DFT results

orthorhombic In4NSb3 [I222, #23] (at 4 GPa) was studied in GGA-PBEsol, where its cell volume per atom equals 22.2 Å³/atom. Within LDA, rhombohedral Sr2SeI2 [R-3m, #166] is found to have a lowest zone-center optical phonon frequency (negative if imaginary) of 50.20 1/cm.